First-principles data

Task: estimate the r2SCAN result for diffusion of the interstitial B in bulk C54 TiSi2 (remark: this method missed its lab check).
Answer: migration energy 1.71 eV